First-principles data

With ωB97X-D3(BJ), we obtain for the gas-phase ligand exchange Ir(hfac)(CO)2 + Si2H6 → IrH(CO)2 + CF3C(O)CHC(CF3)OSiH2SiH3 (hfac: hexafluoroacetylacetonate) a transition-state entropy at 298 K and 1 bar (relative to the separated reactants, singlet path, step 1 of 2) of -159.1 J/(mol K) and a zero-point contribution to the transition-state enthalpy (relative to the separated reactants, singlet path, step 1 of 2) of 1.1 kJ/mol.
With ωB97X-D3(BJ), we obtain for the bimolecular gas-phase O-transfer step from RuH2(PF3)3 + N2O to RuH2(O)(PF3)3 + N2 a transition-state entropy at 298 K and 1 bar (relative to the separated reactants, triplet path, step 2 of 2) of -136.6 J/(mol K) and a zero-point contribution to the transition-state enthalpy (relative to the separated reactants, triplet path, step 2 of 2) of -9.4 kJ/mol.
Calculations on the gas-phase ligand exchange Rh(EtCp)(chd) + AlCl3 → Rh(chd)Cl + Al(EtCp)Cl2 (chd: 1,3-cyclohexadiene) with ωB97X-D3(BJ) yield a transition-state entropy at 298 K and 1 bar (relative to the separated reactants, singlet path, step 1 of 2) of -187.6 J/(mol K) and a zero-point contribution to the transition-state enthalpy (relative to the separated reactants, singlet path, step 1 of 2) of 0.8 kJ/mol.